Formula  Symmetry  Method  Result
As2H4NO7Sc  P2_1/c, #14  r²SCAN+SOC  valence-band spin splitting Δv 0.00 meV; α (VB spin splitting) 0.00 eV Å; magnitude of the conduction-band spin splitting 0.00 meV; spin-splitting parameter α of the conduction band 0.00 eV Å
CdF6InNa  P4_2nm, #102  r²SCAN+SOC  valence-band spin splitting Δv 1 meV; magnitude of the conduction-band spin splitting 0.00 meV